Benchmark for ZB InAs

### Pressure slope of the gap
| source | value | notes |
|---|---|---|
| r²SCAN+rVV10 | 90.6 meV/GPa | calculated |
| measured | 100 meV/GPa | direct |

### Static dielectric constant
| source | value | notes |
|---|---|---|
| HSE06+D3 | 13.8 | calculated |
| HSE06 | 15.2 | calculated |
| HSEsol | 14.7 | calculated |
| measured | 14.5 | 298 K |
| measured | 15.2 | zincblende, 298 K |
| measured | 15 | - |

### Longitudinal speed of sound
| source | value | notes |
|---|---|---|
| vdW-DF2 | 3.65 km/s | calculated |
| PBEsol | 4.037 km/s | calculated |
| RPBE | 3.85 km/s | calculated |
| LAK | 4.16 km/s | calculated |
| r²SCAN | 4.16 km/s | calculated |
| AM05 | 4.02 km/s | calculated |
| LDA | 4.12 km/s | calculated |
| revPBE+D3 | 3.99 km/s | calculated |
| PBE | 3.929 km/s | calculated |
| PET-MAD-S 1.6 (machine-learned potential) | 3.948 km/s | calculated |
| PET-OMat-S (machine-learned potential) | 3.974 km/s | calculated |
| vdW-DF-cx | 3.99 km/s | calculated |
| rev-vdW-DF2 | 3.93 km/s | calculated |
| revTPSS | 3.95 km/s | calculated |
| measured | 4.2 km/s | - |
| measured | 4.35 km/s | - |
| measured | 4.28 km/s | - |